Simulation summary

formula & system & functional & remark & result \\
\hline
germanium incorporated on aluminum, gallium or indium sites at the interface between In0.5Al0.5P and the In0.5Ga0.5P(001) substrate & sheet concentration of 1.55×10¹⁴ atoms/cm² & r2SCAN meta-GGA & - & energy relative to the main interface site (in place of In, in the first atomic layer of In0.5Al0.5P) 0.02 eV; energy relative to the main interface site (in place of Al, in the interior of In0.5Al0.5P) 0.12 eV; energy relative to the main interface site (in place of In, in the interior of In0.5Al0.5P) 0.01 eV \\
O as an interstitial at the interface of WSi2(110) on Si(111) & 1.95×10¹⁴ per cm² & HSE06 hybrid DFT & another sort of site lies lower; the contact is strongly strained; an idealized interface; the same calculation in r2SCAN failed its lab check & energy relative to the main interface site (as an interstitial, in the interior of Si) 0.72 eV; energy relative to the main interface site (in place of Si, in the second atomic layer of Si) -0.40 eV; energy relative to the main interface site (as an interstitial, in the interface) 0.00 eV; energy relative to the main interface site (as an interstitial, in the interior of WSi2) 5.17 eV \\
S in place of Ge or Si at the interface of Ge on Si(110) & 1.59×10¹⁴ per cm² & r2SCAN meta-GGA & - & energy relative to the main interface site (in place of Ge, in the second atomic layer of Ge) 0.07 eV; energy relative to the main interface site (in place of Ge, in the interior of Ge) 0.01 eV \\
NiSi0.5Ge0.5(10-1)//Si0.5Ge0.5(111) interface, Al on Ge/Si site & sheet concentration of 1.88×10¹⁴ atoms/cm² & r2SCAN meta-GGA & a nearly equal site gives another shift; an idealized interface; this method failed its lab check & energy relative to the main interface site (in place of Ge, in the second atomic layer of NiSi0.5Ge0.5) 0.00 eV; energy relative to the main interface site (in place of Si, in the third atomic layer of NiSi0.5Ge0.5) 0.14 eV; energy relative to the main interface site (in place of Ge, in the interior of NiSi0.5Ge0.5) 0.09 eV \\